Compound, Space group, Case, Theory, Unrelaxed formation energy [eV], Change of net moment [μB]
Ta₂NiSe₇, C2/m, "V_Ni× defect, Ni-rich", r²SCAN+rVV10, 2.52, 0.0
η-carbide W₆Co₆C, -, "V_C× defect, C-rich", DFT-r2SCAN, 2.70, 0.3
FeAl₆, Cmcm, "V_Al× defect, site 8f at 0 0.35 0.1, Al-rich", DFT-r2SCAN, 0.89, 0.0
ScSiSe₃, R3̄, "V_Se× defect, Se-rich", r²SCAN+rVV10, 3.67, 0.0